First-principles data

Formula; Symmetry; Case; Functional; Remark; Result
hydroxylated monoclinic HfO2(-111), with 2.3 terminal OH and 2.3 bridging OH per nm², then modified (OH replaced by Cl: 0.8 per nm²); -; recoil ejection of Hf from the surface, kick along the outward normal to the Hf atom, which has 6 Hf-O and 1 Hf-Cl bonds to the surface and lies 1.91 Å below the highest atom, 1.31 nm² cell at 0 K, one trajectory after a recoil of 23.75 eV, the departing fragment being the kicked atoms with any ligands that hung on them, less any that have broken away; r²SCAN molecular dynamics; -; "greatest force pulling the departing fragment back 8.60 eV/Å; rise of the departing fragment at the greatest force 2.24 Å"
quartz (SiO2); P3_221, no. 154; zirconium at the silicon position adjacent to sulfur at the oxygen position, net spin 0 μB at charge +2 and 1 μB at charge +1, in a metastable form at charge +1; r2SCAN; "it has rearranged away from the named sites; such values missed their lab check"; relaxation energy (charge +1, from the geometry of charge +2) 3.50 eV